First-principles data

Q: What does r2SCAN+rVV10 give for polar orthorhombic ZrO2 (space group Pca2_1) with 12.5% of the cations replaced by Sc and 6.25% by Mo (unstressed, disorder represented by a single Zr26Sc4Mo2O64 quasirandom cell)?
A: The mean net Bader charge of Sc is 2.13 e, the mean net Bader charge of Zr is 2.69 e, the mean net Bader charge of Mo is 2.84 e and the mean net Bader charge of O is -1.31 e.